PBE+D3(BJ) predicts that the (11-20) surface of Cs2SnF6 [P-3m1] (12.6 Å film) has an EA of 2.53 eV.